DFT results

Within harmonic transition-state theory on RPBE//rev-vdW-DF2, the reaction cyclo[CCCH2CHCCHCHCH]* → cyclo[CCCHCHCCHCHCH]* + H* on Rh(100) is found to have a log10 of the forward rate constant in s⁻¹ at 200 °C of 3.1, a log10 of the forward rate constant in s⁻¹ at 300 °C of 4.9, a log10 of the forward rate constant in s⁻¹ at 400 °C of 6.1 and a common logarithm of the rate constant of the back reaction in s⁻¹ per site, at 300 °C and unit coverages of 5.2.
Within harmonic transition-state theory on optB88-vdW//rev-vdW-DF2, the CH3CH(CH3)OH* → CH3C(CH3)OH* + H* step on an Ir(111) slab with 2.5 Me-amd per nm² already adsorbed (1.61 nm² cell, Me-amd: N,N'-dimethylacetamidinate) (remark: the same calculation in rev-vdW-DF2 missed its lab check on clean surfaces' barriers; may be too fast, as any rise to the separated fragments isn't counted) is found to have a log10 of the forward rate constant in s⁻¹ at 200 °C of 1.7, a log10 of the forward rate constant in s⁻¹ at 300 °C of 3.5 and a log10 of the forward rate constant in s⁻¹ at 400 °C of 4.8.
the reaction CNH2* → NH2* + C* on Al/Cu-terminated η2-CuAl(001) (axes b < c < a) was studied in harmonic transition-state theory on r2SCAN+rVV10//rev-vdW-DF2 (remark: the same calculation in rev-vdW-DF2 missed its lab check on barriers), where its log10 of the forward rate constant in s⁻¹ at 200 °C equals 5.8, its log10 of the forward rate constant in s⁻¹ at 300 °C equals 7.2, its log10 of the forward rate constant in s⁻¹ at 400 °C equals 8.2 and its common logarithm of the rate constant of the back reaction in s⁻¹ per site, at 300 °C and unit coverages equals -0.5.
Within harmonic transition-state theory on r2SCAN+rVV10//rev-vdW-DF2, cleavage of SiH4* into SiH3* + H* on a CoSi2(111) slab terminated by Si and pre-covered by 1.8 PF3 per nm² (in-plane cell area 1.12 nm²) (remark: the same calculation in rev-vdW-DF2 missed its lab check on clean surfaces' barriers) is found to have a log10 of the forward rate constant in s⁻¹ at 200 °C of 7.8, a log10 of the forward rate constant in s⁻¹ at 300 °C of 8.6, a log10 of the forward rate constant in s⁻¹ at 400 °C of 9.1, a common logarithm of the rate constant of the back reaction in s⁻¹ per site, at 300 °C and unit coverages of -0.4 and a log10 of the reactive uptake coefficient at 300 °C, excluding site blocking by the layer of -3.1.
Within harmonic transition-state theory on optB88-vdW//rev-vdW-DF2, the reaction RuCp2* → Ru(cyclo[CCHCHCHCH])(Cp)* + H* on Al/Ru-terminated RuAl(110) (remark: the same calculation in rev-vdW-DF2 missed its lab check on barriers) is found to have a log10 of the forward rate constant in s⁻¹ at 200 °C of 10.8, a log10 of the forward rate constant in s⁻¹ at 300 °C of 11.2, a log10 of the forward rate constant in s⁻¹ at 400 °C of 11.5 and a log10 of the reactive sticking coefficient at 300 °C of 0.0.
Cp2MoH2_ads → CpMoH2_ads + Cp_ads on Mo(110) precovered with 11.4 nm⁻² of H (in-plane cell area 1.75 nm²) was studied in harmonic transition-state theory on RPBE//rev-vdW-DF2 (remark: an adsorbate's ring lies on the surface, and has nearly left its metal; an adsorbed state may be short-lived; may be too fast, as any rise to the separated fragments isn't counted), where its log10 of the forward rate constant in s⁻¹ at 200 °C equals 10.4, its log10 of the forward rate constant in s⁻¹ at 300 °C equals 10.8 and its log10 of the forward rate constant in s⁻¹ at 400 °C equals 11.0.
chlorine loss from adsorbed SiCl4 (SiCl4* → SiCl3* + Cl*) on the Si-terminated C54-TiSi2(111) slab carrying 8.8 preadsorbed CH3/nm² (in-plane cell area 1.36 nm²) was studied in harmonic transition-state theory on optB88-vdW//rev-vdW-DF2 (remark: the same calculation in rev-vdW-DF2 missed its lab check on clean surfaces' barriers; the surface itself rearranges; may include a further rebuilding of the surface; the barrier may be too low, as DFT didn't follow the whole path; may be too fast, as any rise to the separated fragments isn't counted), where its log10 of the forward rate constant in s⁻¹ at 200 °C equals -4.3, its log10 of the forward rate constant in s⁻¹ at 300 °C equals -1.3, its log10 of the forward rate constant in s⁻¹ at 400 °C equals 0.8 and its log10 of the reactive uptake coefficient at 300 °C, excluding site blocking by the layer equals -13.2.
the surface reaction CH3CH(CH3)OH_ads → CH3C(CH3)OH_ads + H_ads on Ru(0001) with 2.0 × 10¹⁴ cm⁻² of preadsorbed CH2CHCHCH2 (in-plane cell area 1.02 nm²) was studied in harmonic transition-state theory on optB88-vdW//rev-vdW-DF2 (remark: the same calculation in rev-vdW-DF2 missed its lab check on clean surfaces' barriers; may be too fast, as any rise to the separated fragments isn't counted), where its log10 of the forward rate constant in s⁻¹ at 200 °C equals 3.0, its log10 of the forward rate constant in s⁻¹ at 300 °C equals 4.7 and its log10 of the forward rate constant in s⁻¹ at 400 °C equals 5.8.
Within harmonic transition-state theory on optB88-vdW//rev-vdW-DF2, the reaction Al(CH3CH(CH2)CH3)3* → Al(CH3CH(CH2)CH3)2* + CH3CH(CH2)CH3* on Al-terminated θ-CuAl2(001) precovered with 7.1 Cl per nm² (in-plane cell area 1.83 nm²) (remark: the same calculation in rev-vdW-DF2 missed its lab check on clean surfaces' barriers; the surface itself rearranges; it may split as it lands; the layer rearranges into a higher form than its reference, and a lower one may exist; may be too fast, as any rise to the separated fragments isn't counted) is found to have a log10 of the forward rate constant in s⁻¹ at 200 °C of -1.0, a log10 of the forward rate constant in s⁻¹ at 300 °C of 1.1 and a log10 of the forward rate constant in s⁻¹ at 400 °C of 2.6.
Within harmonic transition-state theory on rev-vdW-DF2, C2 dissociation (C2* → 2 C*) on the Al termination of NiAl(100) (remark: this method missed its lab check on barriers; the saddle has no imaginary mode on a rigid slab) is found to have a log10 of the forward rate constant in s⁻¹ at 200 °C of -8.1, a log10 of the forward rate constant in s⁻¹ at 300 °C of -4.4, a log10 of the forward rate constant in s⁻¹ at 400 °C of -1.7 and a common logarithm of the rate constant of the back reaction in s⁻¹ per site, at 300 °C and unit coverages of -14.0.
Within harmonic transition-state theory on RPBE//rev-vdW-DF2, the reaction Ni(dmap)2* → Ni(CH3N(CH3)CH2C(CH3)O)(dmap)* + H* on Ni/Si-terminated NiSi(111) precovered with 5.2 Cl per nm² (1.54 nm² cell, dmap: 1-dimethylamino-2-propoxide) (remark: the layer rearranges into a higher form than its reference, and a lower one may exist; the search may have missed a lower arrangement of the layer; may be too fast, as any rise to the separated fragments isn't counted; the reactant is unbound in this method, so this means little) is found to have a log10 of the forward rate constant in s⁻¹ at 200 °C of -0.5, a log10 of the forward rate constant in s⁻¹ at 300 °C of 2.0 and a log10 of the forward rate constant in s⁻¹ at 400 °C of 3.7.
the reaction AlCpCl* → AlCl* + (Cp)* on Al/Co-terminated CoAl(110) was studied in harmonic transition-state theory on RPBE//rev-vdW-DF2 (remark: an adsorbate's ring lies on the surface, and has nearly left its metal), where its log10 of the forward rate constant in s⁻¹ at 200 °C equals 9.7, its log10 of the forward rate constant in s⁻¹ at 300 °C equals 10.4 and its log10 of the forward rate constant in s⁻¹ at 400 °C equals 10.8.
the splitting of surface-bound Si2H6 into surface-bound SiH3SiH2 and H on the Co/Si-terminated (100) face of CoSi already carrying 13.7 adsorbed silicon atoms per square nanometer (in-plane cell area 1.17 nm²) was studied in harmonic transition-state theory on optB88-vdW//rev-vdW-DF2 (remark: the same calculation in rev-vdW-DF2 missed its lab check on clean surfaces' barriers), where its log10 of the forward rate constant in s⁻¹ at 200 °C equals 6.4, its log10 of the forward rate constant in s⁻¹ at 300 °C equals 7.4, its log10 of the forward rate constant in s⁻¹ at 400 °C equals 8.0, its common logarithm of the rate constant of the back reaction in s⁻¹ per site, at 300 °C and unit coverages equals -1.3 and its log10 of the reactive sticking coefficient at 300 °C equals -3.7.
Within harmonic transition-state theory on RPBE//rev-vdW-DF2, the reaction Al(CH3)2(Cp)* → Al(CH3)(Cp)* + CH3* on Al-terminated Ni2Al3(10-11) (remark: an adsorbate's ring lies on the surface, and has nearly left its metal) is found to have a log10 of the forward rate constant in s⁻¹ at 200 °C of 11.9, a log10 of the forward rate constant in s⁻¹ at 300 °C of 12.4 and a log10 of the forward rate constant in s⁻¹ at 400 °C of 12.8.
the reaction Pt(MeCp)(CH3)3* → Pt(MeCp)(CH3)2* + CH3* on Pt(111) was studied in harmonic transition-state theory on rev-vdW-DF2 (remark: this method missed its lab check on barriers; only an estimate, as no saddle converged), where its log10 of the forward rate constant in s⁻¹ at 200 °C equals 5.7, its log10 of the forward rate constant in s⁻¹ at 300 °C equals 6.8, its log10 of the forward rate constant in s⁻¹ at 400 °C equals 7.6 and its log10 of the reactive sticking coefficient at 300 °C equals -0.1.
SiF2* dissociation to SiF* and F* on Mo/Si-terminated t-MoSi2(110) was studied in harmonic transition-state theory on r2SCAN+rVV10//rev-vdW-DF2 (remark: the same calculation in rev-vdW-DF2 missed its lab check on barriers), where its log10 of the forward rate constant in s⁻¹ at 200 °C equals 3.0, its log10 of the forward rate constant in s⁻¹ at 300 °C equals 4.6, its log10 of the forward rate constant in s⁻¹ at 400 °C equals 5.7, its common logarithm of the rate constant of the back reaction in s⁻¹ per site, at 300 °C and unit coverages equals 8.3 and its log10 of the reactive sticking coefficient at 300 °C equals 0.0.
F loss from NbF5* to give NbF4* and F* on the Si-terminated (10-12) facet of NbSi2 already carrying 5.2 I adatoms per nm² (in-plane cell area 1.53 nm²) was studied in harmonic transition-state theory on optB88-vdW//rev-vdW-DF2 (remark: the same calculation in rev-vdW-DF2 missed its lab check on clean surfaces' barriers; the saddle is mainly another motion than the bond's breaking; may be too fast, as any rise to the separated fragments isn't counted), where its log10 of the forward rate constant in s⁻¹ at 200 °C equals 7.8, its log10 of the forward rate constant in s⁻¹ at 300 °C equals 8.6 and its log10 of the forward rate constant in s⁻¹ at 400 °C equals 9.1.
ZrBr4* + AlH2* → AlH2Br* + ZrBr3* on the Al-terminated (110) surface of D0₂₃ ZrAl3 was studied in harmonic transition-state theory on optB88-vdW//rev-vdW-DF2 (remark: the same calculation in rev-vdW-DF2 missed its lab check on barriers), where its log₁₀(k1/s⁻¹), forward step, per site with θ = 1 for each adsorbed reactant, T = 200 °C equals 7.9, its log₁₀(k1/s⁻¹), forward step, per site with θ = 1 for each adsorbed reactant, T = 300 °C equals 8.6, its log₁₀(k1/s⁻¹), forward step, per site with θ = 1 for each adsorbed reactant, T = 400 °C equals 9.2 and its common logarithm of the rate constant of the back reaction in s⁻¹ per site, at 300 °C and unit coverages equals 10.5.